r²SCAN predicts that O-form P2O5 (temp. 600 K) has a 50% thermal conductivity accumulation frequency of 140 cm⁻¹ and a 90% thermal conductivity accumulation frequency of 505 cm⁻¹.
r2SCAN+U gives trigonal RbCr(SO4)2 (P-3, No. 147) (temp. 300 K) a 50% thermal conductivity accumulation frequency of 68 cm⁻¹.
r2SCAN+U gives kieserite-type CoSeO4·H2O (temp. 300 K) a 90% thermal conductivity accumulation frequency of 150 cm⁻¹.
r²SCAN gives Ca3Ga2Ge3O12 (Ia-3d) (at 600 K) a 50% thermal conductivity accumulation frequency of 55 cm⁻¹ and a 90% thermal conductivity accumulation frequency of 160 cm⁻¹.
r²SCAN gives rhombohedral AlTa3(PO4)6 (R3, No. 146) (temp. 300 K) a 50% thermal conductivity accumulation frequency of 53 cm⁻¹ and a 90% thermal conductivity accumulation frequency of 195 cm⁻¹.
r²SCAN gives cubic Mg4P6N12Se (I-43m, No. 217) (temp. 300 K) a 50% thermal conductivity accumulation frequency of 69 cm⁻¹ and a 90% thermal conductivity accumulation frequency of 191 cm⁻¹.
r²SCAN predicts that orthorhombic Ba2BN2F (Pnma, No. 62) (temp. 300 K) has a 50% thermal conductivity accumulation frequency of 37 cm⁻¹.
r²SCAN predicts that monoclinic AgGa(SeO4)2 (C2/m, No. 12) (temp. 300 K) has a 50% thermal conductivity accumulation frequency of 99 cm⁻¹.
r²SCAN gives kieserite-type MgSeO4·H2O (C2/c, No. 15) (temp. 300 K) a 90% thermal conductivity accumulation frequency of 174 cm⁻¹.
r²SCAN predicts that rhombohedral CuAuF6 (R-3, No. 148) (temp. 300 K) has a 50% thermal conductivity accumulation frequency of 52 cm⁻¹ and a 90% thermal conductivity accumulation frequency of 183 cm⁻¹.
r²SCAN predicts that orthorhombic BaB2S3O13 (Pnma, No. 62) (temp. 300 K) has a 90% thermal conductivity accumulation frequency of 416 cm⁻¹.
r²SCAN predicts that cubic Ca4Al6O12S (I-43m, No. 217) (temp. 300 K) has a 50% thermal conductivity accumulation frequency of 55 cm⁻¹ and a 90% thermal conductivity accumulation frequency of 289 cm⁻¹.
r2SCAN+U gives cubic LaMn3Cr4O12 (Im-3, No. 204) (temp. 300 K) a 50% thermal conductivity accumulation frequency of 70 cm⁻¹ and a 90% thermal conductivity accumulation frequency of 212 cm⁻¹.
r²SCAN gives ytterbium gallium garnet (Yb3Ga5O12) (temp. 300 K) a 50% thermal conductivity accumulation frequency of 45 cm⁻¹ and a 90% thermal conductivity accumulation frequency of 88 cm⁻¹.
r²SCAN predicts that Ba2CdB6O12 (R-3) (at 300 K) has a 50% thermal conductivity accumulation frequency of 53 cm⁻¹ and a 90% thermal conductivity accumulation frequency of 109 cm⁻¹.
r²SCAN gives cubic In3GaO6 (Ia-3, No. 206) (temp. 300 K) a 50% thermal conductivity accumulation frequency of 56 cm⁻¹ and a 90% thermal conductivity accumulation frequency of 122 cm⁻¹.
r²SCAN gives cubic Y3Sb5O12 (I-43m, No. 217) (temp. 300 K) a 90% thermal conductivity accumulation frequency of 139 cm⁻¹.
r2SCAN+rVV10 predicts that tetragonal C16H6O10Ti2 (I4122, No. 98) (temp. 300 K) has a 90% thermal conductivity accumulation frequency of 333 cm⁻¹.
r²SCAN gives SrSO4 (P6422) (at 600 K) a 90% thermal conductivity accumulation frequency of 145 cm⁻¹.
r²SCAN predicts that monoclinic Ca4YO(BO3)3 (Cm, No. 8) (temp. 300 K) has a 50% thermal conductivity accumulation frequency of 82 cm⁻¹.
r²SCAN predicts that cubic Zn4B6O12S (I-43m, No. 217) (temp. 300 K) has a 50% thermal conductivity accumulation frequency of 64 cm⁻¹ and a 90% thermal conductivity accumulation frequency of 141 cm⁻¹.
r2SCAN+U gives cubic PrCu3Fe4O12 (Im-3, No. 204) (temp. 300 K) a 50% thermal conductivity accumulation frequency of 65 cm⁻¹ and a 90% thermal conductivity accumulation frequency of 193 cm⁻¹.
r²SCAN gives monoclinic Ba5B4O10F2 (C2/c, No. 15) (temp. 300 K) a 90% thermal conductivity accumulation frequency of 144 cm⁻¹.
r²SCAN predicts that monoclinic K2SrP2O6 (C2/m, No. 12) (temp. 300 K) has a 50% thermal conductivity accumulation frequency of 72 cm⁻¹.
r²SCAN gives monoclinic ScP3O9 (Cc, No. 9) (temp. 300 K) a 90% thermal conductivity accumulation frequency of 281 cm⁻¹.
r2SCAN+U predicts that rhombohedral Cr2(SO4)3 (R-3, No. 148) (temp. 600 K) has a 50% thermal conductivity accumulation frequency of 63 cm⁻¹ and a 90% thermal conductivity accumulation frequency of 268 cm⁻¹.
r2SCAN+U gives monoclinic MnP2O6 (C2/c, No. 15) (temp. 300 K) a 50% thermal conductivity accumulation frequency of 76 cm⁻¹ and a 90% thermal conductivity accumulation frequency of 248 cm⁻¹.
r²SCAN gives scheelite-type NaTcO4 (temp. 300 K) a 50% thermal conductivity accumulation frequency of 64 cm⁻¹ and a 90% thermal conductivity accumulation frequency of 909 cm⁻¹.
r2SCAN+rVV10 predicts that MgS2O6F2 (P-3) (at 300 K) has a 50% thermal conductivity accumulation frequency of 63 cm⁻¹ and a 90% thermal conductivity accumulation frequency of 213 cm⁻¹.
r²SCAN gives Tl3PO4 (P63) (at 300 K) a 90% thermal conductivity accumulation frequency of 65 cm⁻¹.
r²SCAN predicts that aragonite-type EuCO3 (temp. 300 K) has a 90% thermal conductivity accumulation frequency of 168 cm⁻¹.
r2SCAN+rVV10 predicts that monoclinic Cs2UO2Br4 (P21/c, No. 14) (temp. 300 K) has a 90% thermal conductivity accumulation frequency of 77 cm⁻¹.